Computed values

1. wurtzite ZnO with Ca on 25% of the cation sites, (0001) film at -1% biaxial strain, one quasi-random Zn36Ca12O48 cell: r2SCAN+rVV10 (Z*11 + Z*22)/2 of Zn, mean, with axis 3 along c 2.03 e, mean Z*zz of Zn (z ∥ c) 2.06 e, (Z*11 + Z*22)/2 of Ca, mean, with axis 3 along c 2.26 e, mean Z*zz of Ca (z ∥ c) 2.34 e, (Z*11 + Z*22)/2 of O, mean, with axis 3 along c -2.09 e, mean Z*zz of O (z ∥ c) -2.13 e
2. a 3-layer stack of BN in Ab Bc Ca stacking, sites lettered from the bottom, anions in capitals: rev-vdW-DF2 with spin-orbit coupling (remark: not checked against measurements) atom-averaged electrostatic potential of layer 2 minus that of layer 1 (counting from the bottom) 161.0 mV, atom-averaged electrostatic potential of layer 3 minus that of layer 2 (counting from the bottom) 109.3 mV
3. pristine cobalt (0001) substrate, surface Co atom (bonded to H and 9 Co; level with the adsorbate-free surface's top heavy atom; one of 2 alike) beside reacted Si2H6 (split into H4Si2 (on Co) and 2 × H (on Co)), at a coverage of 1.19/nm²: r2SCAN+rVV10 (remark: other products may be lower) d_Co-H 1.78 angstrom, shortest Co-Co bond distance 2.39 angstrom, longest Co–Co bond length 2.49 angstrom
4. monoclinic HfO2, V_Hf defect, total magnetization (μB): 0 for q = -2, 1 for q = -3, metastable minimum for q = -2: HISS (remark: one charge is never the lowest (negative U)) configuration coordinate displacement ΔQ for the -2/-3 transition 6.57 amu^½ Å, peak atomic displacement for the -2/-3 charge-state pair 1.01 angstrom
5. diamond-cubic Ge (Fd-3m) with 3.12% of its atoms replaced by P (1.4×10²¹ cm⁻³), periodic arrangement of neutral dopant atoms, cell size and shape as in the undoped r2SCAN bulk: DFT (r2SCAN) (remark: not checked against measurements; rough, as the carriers share unlike valleys) calculated lattice-strain contribution to the doping-induced band gap change -0.007 eV
6. gas-phase reaction La(OEt)3 → LaH(OEt)2 + MeCHO: ωB97M(2)//PBE0-D3(BJ) (remark: not checked against measurements) enthalpy of reaction at 298 K 244.1 kJ mol⁻¹
7. CF3CCHC(CF3)O on Al-terminated θ-CuAl2(001): rev-vdW-DF2 (remark: the surface itself rearranges; some starts fell apart, so it may be short-lived) net Bader charge of the adsorbate -2.58 e, work-function difference between the surface with and without the adsorbate, one adsorbate per 1.83 nm² 0.44 eV, highest adsorbate normal-mode frequency (harmonic approximation) 3028 1/cm
8. Mo(N(CH3)2)4(ads) on Mo3Si(110) (Si termination): r2SCAN+rVV10//rev-vdW-DF2 (remark: the same calculation in rev-vdW-DF2 missed its lab check on binding energies; an adsorbed state has a lower form, perhaps behind a barrier) harmonic ΔG_ads at 200 °C, 10 Pa 0.02 eV, harmonic ΔG_ads at 300 °C, 10 Pa 0.30 eV, harmonic ΔG_ads at 400 °C, 10 Pa 0.57 eV
9. corundum (Al2O3), Ca_Al defect, N↑ − N↓ equivalent to 1 μB at q = 0 and 0 μB at q = -1: hybrid DFT (HSE06) configuration coordinate displacement ΔQ for the 0/-1 transition 1.68 amu^½ Å, peak atomic displacement for the 0/-1 charge-state pair 0.16 angstrom
10. AlZr5Sb3 in #193, after r2SCAN structural relaxation: r2SCAN + Boltzmann transport with a constant mean free path (remark: this method missed its lab check; the bands' parts of the mean Hall coefficient nearly cancel, so unequal scattering could change even its sign) 295 K ordinary Hall coeff. (low field, B along a, − for electrons, + for holes) 4.91 ×10⁻¹⁰ m³/C, ordinary part of the weak-field Hall coefficient at 295 K for H//c (RH < 0 if electron-like) -10.7 ×10⁻¹⁰ m³/C, directionally averaged low-field Hall coefficient R0 at T = 295 K -0.298 ×10⁻¹⁰ m³/C
11. clean (111) surface of copper, inhibitor layer of trimethoxy(phenyl)silane (bound by SiPh(OMe)3 → SiC9H13O3* + ½ H2), 1.48 nm² supercell: r2SCAN+rVV10 (remark: this method missed its lab check on layers' densities and losses; this layer may not form) incremental reaction energy per molecule from 0 to 0.7 molecules per nm² -0.49 eV, incremental reaction energy per molecule from 0.7 to 1.3 molecules per nm² -0.28 eV
12. acetic acid adsorbed on hydroxylated bixbyite Y2O3(111), with 3.1 bridging OH per nm², coverage 0.52 per nm², reacted: split into C2H3O2 (on Y) and H (on O), 1 O-H bond opened: r2SCAN+rVV10 (remark: not checked against measurements; other products may be lower) reactive chemisorption energy, gas-phase reference (negative = exothermic) -2.75 eV
13. Ir(acac)3 adsorbed on Ir(111) precovered with 1.2 acac per nm², 1.61 nm² cell, acac: acetylacetonate: RPBE//rev-vdW-DF2 (remark: the same calculation in rev-vdW-DF2 missed its lab check on clean surfaces) adsorption energy (negative values indicate binding) 2.89 eV, adsorption energy relative to that on the clean surface (positive = destabilized) 1.36 eV
14. dissociative electron attachment to gas-phase WOI2 yielding WOI⁻ + I: r2SCAN-D4//ωB97X-D3(BJ) (remark: not checked against measurements; a ground state's spin is unsure) thermodynamic threshold energy at 0 K 1.85 eV
15. the reaction C2H2* → 2 CH* on Pt(111): RPBE//rev-vdW-DF2 (remark: no saddle, as the path falls straight to the products) activation energy along the proposed path, from the adsorbed reactant 0.95 eV, barrier along the proposed path, relative to the gas-phase reactant -0.96 eV
16. InPd5Se in #123, after r2SCAN structural relaxation: DFT (PBEsol) ρ₀λ product along a (constant mean free path approximation) 18.4 ×10⁻¹⁶ Ω m², ρ₀λ product along c (constant mean free path approximation) 17.2 ×10⁻¹⁶ Ω m², resistivity-mean free path product ρλ in the constant-λ approximation (from the orientationally averaged conductivity) 18.0 ×10⁻¹⁶ Ω m²
17. clean (100)-oriented MgO surface, O atom (bonded to O and 2 Mg of the surface) of adsorbed atomic O, at a coverage of 0.71/nm²: HSE06 ΔSCF on r2SCAN+rVV10 geometries (remark: less sure, as electrons probably drifted into a level that the hole pulls down) O 1s BE (vs. E_vac of the adsorbate-free surface, one-point calibration to experiment) 535.70 eV, O 1s relative binding energy (substrate line set to zero) 2.00 eV
18. rock salt GaN with Zn on 25% of the cation sites and Ti on 25% of the cation sites, stress-free, one quasi-random Ga24Zn12Ti12N48 cell: r2SCAN+rVV10 (remark: this method missed its lab check) energy difference from the wurtzite phase, E − E_wurtzite 445.7 meV per formula unit
19. HfCl4(AsH3)⁺ → HfCl3(AsH3)⁺ + Cl (gas phase): ωB97M-V//ωB97X-D3(BJ) (remark: not checked against measurements) dissociation energy D_0 1.70 eV
20. free-standing (100) film of 8 cation layers cut from body-centred tetragonal (P42/mnm) ZnO, hkl relative to a 5.5 Å × 5.5 Å × 3.3 Å cell, unpassivated: r2SCAN on r2SCAN+rVV10 geometries (remark: not checked against measurements) specific surface energy (mean of both faces) 0.77 J/m², energy referenced to the bulk hexagonal wurtzite (P63mc) crystal 172.3 meV per cation, energy of the crystal that it was cut from relative to the bulk wurtzite (P63mc) phase 65.5 meV per cation, magnitude of the vacuum-level step across the film 0.01 eV
21. a-InGaZnO4 (cooling rate 3 K/ps), O atom (of those within 4 Å) whose 1s level changes most at an O vacancy (charge +2): r2SCAN with a full core hole (remark: such values missed their lab check; a learned potential made the glass; some sites aren't minima in HSE06; some sites include a lasting rearrangement of the glass) O K-edge XAS onset energy averaged over 16 sites (at a cross section of 0.25 Mb, broadened by 1 eV, aligned to the experimental ZnO peak) 531.85 eV, minimum O K-edge absorption onset over 16 sites (cross-section threshold 0.25 Mb, 1 eV broadening, calibrated to the measured ZnO peak) 530.76 eV, O K-edge onset (σ = 0.25 Mb, 1 eV broadening, calibrated to expt. ZnO peak, max. of 16 sites) 532.54 eV, O K-edge onset std. dev. (1σ, 16 sites) 0.56 eV, mean O K-edge centroid energy for 16 sites (528–548 eV window, 1 eV broadening, calibrated against the experimental ZnO peak) 538.45 eV, spectral centre of mass of the O K-edge absorption (528 to 548 eV, 1 eV smearing, calibrated using the measured peak of ZnO, minimum among 16 sites) 537.81 eV
22. amorphous SiO2, one H2O molecule, at one cell's lowest site, centred 2.69 Å from the nearest atom of the undisturbed glass, closest contact H to O 2.06 Å: PBE0-D3(BJ) on r2SCAN+rVV10 geometries (remark: not checked against measurements; a learned potential made the glass) solution energy (relative to the free gas, negative if bound) -0.39 eV
23. H-terminated GaN(0001) apart from the reaction site, reaction C2H5* + H* → C2H6(g) (recombinative desorption) at two neighbouring top atoms (Ga-C2H5 and Ga-H), 3/4 ML H, 1.05 nm² supercell: r2SCAN+rVV10 d(C–H) at the TS (bond formed) 1.36 angstrom, TS bond length of the Ga–C bond that is cleaved 2.23 angstrom, TS bond length of the Ga–H bond that is cleaved 1.91 angstrom, νi(TS), lower bound 1036 1/cm
24. reaction MoO2(acac)2* + H* → MoO2(acac)* + Hacac* on Mo(110), Hacac: acetylacetone (enol), acac: acetylacetonate: RPBE//rev-vdW-DF2 (remark: the saddle is only one stage's, and another may be higher; DFT didn't follow the whole path) E_act vs. separately adsorbed reactants 1.97 eV